{"compound": "low-density a-InGaZnO4 model with ρ = 4.75 g·cm⁻³", "system": "O atom (bonded to 1 In and 2 Ga at 1.86 to 2.23 Å), pristine, quenched model 5", "method": "LAK on r2SCAN geometries", "remark": "such values missed their lab check; a learned potential made the glass", "NQCC C_Q for ¹⁷O [MHz]": 4.48}
{"compound": "Ta2N", "space_group": "P-31m", "system": "Ru migration by the interstitial mechanism", "method": "RPBE on r2SCAN geometries", "remark": "not checked against measurements; a lower, disordered structure isn't counted", "migration barrier within the (001) plane [eV]": 0.66, "migration energy for three-dimensional diffusion [eV]": 1.37, "transition-state solution energy of Ru, highest saddle, vs. elemental bulk Ru [eV]": 7.17}